DFT results

With rev-vdW-DF2, we obtain for solid Ni(C8H17N4)2 (C8H17N4 has SMILES CN(C)N=CC=N[N-]C(C)(C)C) (molecular solid crystallizing in P-1, primitive cell containing 2 formula units) an average Ni–N bond length of 1.943 Å, a shortest H···H contact between neighboring molecules of 2.13 Å, a shortest C···C contact between neighboring molecules of 3.30 Å and a shortest intermolecular C···H distance of 2.76 Å.